Computed values

amorphous InGaZnO4 with a low mass density of 5.24 g cm⁻³, O atom (bonded to 2 In and 1 Ga; 2.86 Å from the defect) at interstitial H (charge -1; as H on metal; nearest metals Ga at 1.6 Å, In at 2.0 Å, Ga at 2.9 Å, Ga at 3.1 Å and Ga at 3.1 Å) by HSE06 on r2SCAN geometries (remark: such values missed their lab check; a learned potential made the glass; usually not the lowest form at this charge) -> ¹⁷O quadrupole coupling constant (C_Q) 4.57 MHz